{"formula": "Rh7B3", "sg": "P6_3mc, no. 186", "xc": "r²SCAN", "ΔHf [eV atom⁻¹]": -0.27}
{"formula": "In2Ti2O7", "sg": "Fd-3m, no. 227", "xc": "r²SCAN", "ΔHf [eV atom⁻¹]": -2.54}
{"formula": "GaAlAsP", "sg": "P3m1, no. 156", "xc": "r²SCAN+rVV10", "ΔHf [eV atom⁻¹]": -0.54}
{"formula": "rock-salt CaSe", "sg": "Fm-3m, no. 225", "xc": "r²SCAN+rVV10", "ΔHf [eV atom⁻¹]": -2.34, "experiment": "formation enthalpy = -88 kcal/mol (298 K)"}